Compound; System; Method; Remark; As 3d XPS chemical shift relative to the defect-free host [eV]
GaAs; gallium self-interstitial (Ga_i), charge +1, atom: As with 5 Ga at 2.46 to 2.88 Å, 2.9 Å from the defect; PBEsol ΔSCF on r2SCAN geometries; "such values missed their lab check; one k-point can split like atoms by about 0.3 eV"; 0.26